First-principles data

| Formula | System | Functional | Remark | Result |
|---|---|---|---|---|
| bare W(110) surface | reaction SiH3(NSi2H6) → SiH3* + NSi2H6*, 1.13 nm² periodic slab, gas held at 10 Pa | transition-state theory on rev-vdW-DF2//r²SCAN+rVV10 | this method missed its lab check on sticking probabilities; with estimated vibrations | log10 of the surface reaction rate constant relative to the adsorbed state, k in s⁻¹, T = 250 °C 7.9 |
| hydroxylated α-cristobalite SiO2(101) (single silanols, 4.9 OH/nm²) | surface O atom (bonded to Si, and to Mo of the adsorbate; 0.3 Å below the adsorbate-free surface's top heavy atom) beside the adsorbed product of the step O-MoCl4* + MeOH → O-MoCl3(OMe)* + HCl (earlier: MoCl5 binds at O-H and loses Cl as HCl), at a coverage of 0.61/nm² | r²SCAN+rVV10 | the product may have lower forms | d_O-Si 1.65 Å; r(O_surf–Mo_ads) 1.87 Å |
| the aqueous conversion of [Cu(C2H7O7P2)(H2O)4]⁺ (octahedral, doublet, ligand bound by 1 alcohol OH and 1 phosphoryl O, protonated at coordinated alcohol O and phosphoryl O ×3) to [Cu(C2H7O7P2)(H2O)4]⁺ (square pyramidal, doublet, ligand bound by 1 phosphoryl O, protonated at alcohol O and phosphoryl O ×3) | ligand, in any protonation state: 1-hydroxyethane-1,1-diphosphonate | ωB97M-V/SMD//B3LYP-D4 with 12 explicit outer waters and a learned potential's vibrations | not checked against measurements; unsure by about 10 kJ/mol; a structure keeps a stray imaginary mode | standard Gibbs free energy change at 25 °C 13.0 kJ mol⁻¹ |
| In2O3 (amorphous) | O atom (bonded to 4 In; 3.97 Å from the defect) at an O vacancy holding two H (charge 0; as two H on metals; the missing O was bonded to 4 In; nearest metals In at 1.8 Å, In at 2.4 Å, In at 2.5 Å, In at 3.1 Å and In at 3.7 Å) | DFT (r2SCAN) | not checked against measurements; a learned potential made the glass; with the core hole its sign may differ | initial-state O 1s core-level binding energy shift relative to the O average in the defect-free film -0.19 eV; initial-state O 1s core-level shift (CLS) from the same atom's binding energy in the pristine structure -0.21 eV |
| aqueous cleavage of the Si-O bond of Si(OH)2-O in the ring Si(OH)2O(SiH2O) (a cluster model of strained SiO2) by water (helped by H3PO4) | 1 M etchant, 3 more waters treated explicitly, associative channel | r²SCAN-D4/SMD//B3LYP-D4 | this method missed its lab check | Gibbs free energy of the reactant complex relative to the separated reactants at 25 °C 14.0 kJ mol⁻¹; first transition-state free energy referenced to the reactants at infinite separation (silicon–oxygen bond formation, 25 °C) 28.2 kJ mol⁻¹; Gibbs free energy of the intermediate (adduct) relative to the separated reactants at 25 °C 14.1 kJ mol⁻¹; ΔG of the product complex vs. separated reactants (25 °C) -91.4 kJ mol⁻¹ |
| dissociative ionization of gaseous OsO3F2 into OsO2F2 + O⁺ + 2 e⁻ by electron impact | - | B2GP-PLYP-D3(BJ)//ωB97X-D3(BJ) | not checked against measurements | thermodynamic energy threshold E_thr at 0 K 17.62 eV |
| aqueous oxidation of the Si-H bond of Si(SiH3)(CH3)(OH)-H (a cluster model of silicon with carbon) by peracetic acid | microsolvated by 3 additional H2O, c(etchant) = 1 mol/L, oxidation in multiple steps | B3LYP-D4/C-PCM | this method missed its lab check; a lower path may exist | Gibbs free energy at 25 °C of the upper point relative to the lower point (points taken from the ωB97M-V barrier) 102.5 kJ mol⁻¹ |
| sulfur atom replacing selenium in a free-standing 2H-WSe2 monolayer | - | rev-vdW-DF2 | not checked against measurements | formation energy when neutral (from α-S and solid Se) -0.50 eV |